Calculated properties

When the recoil ejection of H from the surface of H-covered Si(110) (one H on each first-layer Si) after incorporating 0.8 HF units per nm² of surface (H atom 1.14 Å below the topmost atom, with 1 H-Si bond to the surface, 4.007 eV recoil along the outward surface normal, 1.25 nm² cell, 0 K, single trajectory) is calculated with r²SCAN molecular dynamics, the magnetic moment within the H's atomic spheres (at 1.98 fs) is 0.00 μB, the magnetic moment within the H's atomic spheres (at 4.24 fs) is 0.00 μB, the magnetic moment within the H's atomic spheres (at 7.33 fs) is 0.23 μB, the magnetic moment within the H's atomic spheres (at 12.41 fs) is 0.34 μB, the magnetic moment within the H's atomic spheres (at 20.51 fs) is 0.37 μB and the magnetic moment within the H's atomic spheres (at 31.01 fs) is 0.38 μB.